HfZrO4 (Pc), Hf-site Mg, an ordered alloy, in its lowest form at each charge | DD-r2SCAN (remark: not checked against measurements) | relaxation volume (charge -2, Fermi level at the valence band top): 2.4 Å³ | relaxation volume (charge -2, Fermi level at the conduction band bottom): -1.9 Å³ | slope of the formation energy with tensile biaxial strain in the (001) plane (charge -2, Fermi level at the valence band top): -16 meV/% | slope of the formation energy with tensile strain under uniaxial stress along [100] (charge -2, Fermi level at the valence band top): 37 meV/%
monoclinic ZrO2, Cl–O complex (Cl_O–O_i), in its lowest form at each charge | DD-r2SCAN (remark: not checked against measurements) | relaxation volume (charge +1, Fermi level at the valence band top): 4.0 Å³ | relaxation volume (charge +1, Fermi level at the conduction band bottom): 4.3 Å³ | slope of the formation energy with tensile biaxial strain in the (001) plane (charge +1, Fermi level at the valence band top): -238 meV/% | slope of the formation energy with tensile strain under uniaxial stress along [100] (charge +1, Fermi level at the valence band top): 27 meV/%
RhSi (P213), Si-site Cl | DFT (r2SCAN) | relaxation volume (216-site supercell): 6.9 Å³ | distance from the defect atom to the nearest Rh atom: 2.45 Å | displacement of the Cl defect atom from the center of its site: 0.16 Å | Bader charge of the Cl defect atom: -0.43 e
Mo (Im-3m), Zr on Mo's site next to a vacancy of Mo, in the lowest form on its migration path | DFT (PBEsol) (remark: this method missed its lab check) | relaxation volume: -1.1 Å³
Rh (Fm-3m), substitutional Mo | DFT (r2SCAN) (remark: the same calculation in PBEsol missed its lab check) | relaxation volume: 1.5 Å³ | slope of the formation energy with tensile biaxial strain in the (111) plane: -40 meV/% | slope of the formation energy with tensile strain under uniaxial stress along [100]: -11 meV/%
TiSi2 (Cmcm), interstitial Ti, in an open site, not as a dumbbell, lowest such form found | DFT (r2SCAN) | relaxation volume (108-site supercell): 29.9 Å³ | Bader charge of the interstitial Ti atom: 0.75 e
wurtzite GaN (P63mc), interstitial H next to interstitial N, in its lowest form at each charge | DFT (r2SCAN) (remark: the pair may not be bound; not checked against measurements) | relaxation volume (charge +2, Fermi level at the valence band top): 16.1 Å³ | relaxation volume (charge +2, Fermi level at the conduction band bottom): 27.5 Å³ | slope of the formation energy with tensile biaxial strain in the (001) plane (charge +2, Fermi level at the valence band top): -384 meV/% | slope of the formation energy with tensile strain under uniaxial stress along [100] (charge +2, Fermi level at the valence band top, minimum over orientations): -185 meV/% | slope of the formation energy with tensile strain under uniaxial stress along [100] (charge +2, Fermi level at the valence band top, maximum over orientations): -76 meV/%
diamond cubic Si, Co interstitial, in the lowest form on its migration path | DFT (r2SCAN) (remark: a rival form or path lies close; this method missed its lab check) | relaxation volume (charge 0): -0.8 Å³
cubic diamond (C), substitutional Hg, in its lowest form at each charge | DFT (r2SCAN) (remark: the spin is unsure) | relaxation volume (charge 0): 17.1 Å³ | slope of the formation energy with tensile biaxial strain in the (001) plane (charge 0, minimum over orientations): -918 meV/% | slope of the formation energy with tensile biaxial strain in the (001) plane (charge 0, maximum over orientations): -830 meV/% | slope of the formation energy with tensile strain under uniaxial stress along [110] (charge 0, minimum over orientations): -531 meV/% | slope of the formation energy with tensile strain under uniaxial stress along [110] (charge 0, maximum over orientations): -375 meV/%
hcp Co (P63/mmc), interstitial B, in the lowest form on its migration path | RPBE (remark: this method missed its lab check) | relaxation volume: 8.3 Å³
β-Si3N4 (P63/m), Si-site Cr, in its lowest form at each charge | hybrid DFT (HSE06) (remark: not checked against measurements) | relaxation volume (charge -1, Fermi level at the valence band top): 7.6 Å³ | relaxation volume (charge -1, Fermi level at the conduction band bottom): 5.4 Å³
TiN (Fm-3m), single Ti vacancy at the cation-centred coherent (111) twin interface | DFT (r2SCAN) | relaxation volume (far from the fault): -3.1 Å³